Simulation summary

DD-PBE0 on HSE06 geometries gives the S–Sc complex ($\mathrm{S_{O}}$–$\mathrm{Sc_{Hf}}$) in monoclinic HfO$_2$ (P2$_1$/c, no. 14) (charge 0, spin 1/2, on the O site with 3 Hf at a mean 2.08 Å, about C1 symmetry, nucleus: Sc with 6 O at 2.06 to 2.39 Å and 1 S at 2.41 Å, part of the defect, 2.41 Å from the atom with the most spin) (remark: transition-metal guests' couplings missed their lab check; this charge is never the stable one) an isotropic ⁴⁵Sc hyperfine coupling a of 11.4 MHz and an axial ⁴⁵Sc hyperfine coupling b (A∥ = a + 2b) of 4.86 MHz.
RPBE on r2SCAN geometries predicts that a Pt-for-Ta substitution in hexagonal Ta$_5$N$_6$ (P6$_3$/mcm, no. 193) (the lowest of the inequivalent sites) (remark: not checked against measurements) has a solution energy (against bulk Pt and bulk Ta) of 4.17 eV.
PBEsol ΔSCF on HSE06 geometries predicts that an O atom (bonded to 1 H at 0.97 Å, 1 Ga at 1.94 Å, 1 Zn at 2.06 Å and 1 In at 2.29 Å; bonded to the added H; 5.5 Å into the amorphous InGaZnO4 from the interface) at an O vacancy with added 2 H (charge +2; 5.1 Å into the amorphous InGaZnO4 from the interface) in a stack of a-HfO$_2$/a-InGaZnO$_4$ stack (remark: atoms' shifts narrowly missed their lab check; one small model of the interface; includes a wider rearrangement of the stack; the passivant doesn't stay bonded at the defect) has a core-level O 1s binding-energy shift (relative to the mean line inside the amorphous InGaZnO4 without the defect) of 2.25 eV, an initial-state part of the O 1s shift (relative to the mean line inside the amorphous InGaZnO4 without the defect) of 1.66 eV and a final-state (screening) part of the O 1s shift (relative to the mean line inside the amorphous InGaZnO4 without the defect) of 0.59 eV.
r²SCAN predicts that a Ga atom (bonded to 3 O; to 4 O without the defect; 2.06 Å from the defect) at an O vacancy (charge 0; the missing O was bonded to 3 Ga and 1 Zn; nearest metals Ga at 1.6 Å, Ga at 1.7 Å, Ga at 2.1 Å, Zn at 2.4 Å and Ga at 3.1 Å) in amorphous oxide of Ga and Zn in the atomic ratio 1:2 (remark: not checked against measurements; a learned potential made the glass; with the core hole its sign may differ) has an initial-state Ga 1s binding-energy shift (relative to its element's mean in the defect-free film) of 0.78 eV and an initial-state Ga 1s binding-energy shift (relative to the same atom without the defect) of 0.55 eV.
r2SCAN+rVV10 predicts that a Cl atom (bonded to Ga of the surface) of reacted Si2Cl6 (split into Cl4Si2 (on Ga and N) and 2 × Cl (on Ga)) on pristine GaN (10$\bar{1}$0) facet (coverage 1.01 per nm²) (remark: other products may be lower) has a bond length Cl-Ga (to the surface) of 2.19 Å and a height above the adsorbate-free surface's top heavy atom of 2.1 Å.
HSE gives a Bi-for-Ga substitution in beta-Ga$_2$O$_3$ (charge +1, spin 1/2, on the Ga site with 6 O at a mean 2.00 Å, about Cs symmetry, nucleus: O with 2 Ga at 1.84 Å and 1 Bi at 2.14 Å, 2.14 Å from the atom with the most spin) a principal ¹⁷O hyperfine value (smallest in size) of -76.3 MHz, a principal ¹⁷O hyperfine value (middle in size) of -76.8 MHz, a principal ¹⁷O hyperfine value (largest in size) of -134 MHz and a core-polarization part of the isotropic ¹⁷O hyperfine coupling of 14.6 MHz.
PBEsol on rescaled r2SCAN geometries gives an additional Cl atom in a-Ta$_{75}$Si$_{25}$ (in one cell, at the highest saddle of the easiest endless path, with nearby atoms Ta 2.33, Ta 2.34, Ta 2.40, Ta 2.41, Ta 2.95 Å away, without zero-point energy) (remark: not checked against measurements; for H in metallic glasses such barriers are mostly above the measured ones; a learned potential made the glass) an activation energy of permeation (per atom, from Cl2 gas) of 2.49 eV.
harmonic transition-state theory on RPBE//rev-vdW-DF2 predicts that the reaction CCHCHCHC* → CHCHC* + CHC* on Al-terminated D0₂₃-ZrAl$_3$(110) has a log10 of the forward rate constant in s⁻¹ (200 °C) of -1.2, a log10 of the forward rate constant in s⁻¹ (300 °C) of 1.2, a log10 of the forward rate constant in s⁻¹ (400 °C) of 2.9 and a log10 of the backward rate constant in s⁻¹ (300 °C, per site at unit coverages) of 4.5.